Calculated properties

| Compound | Symmetry | Functional | Calculated min. direct gap [eV] |
|---|---|---|---|
| C16H28N2S2Zn | C2 | DSH | 4.841 |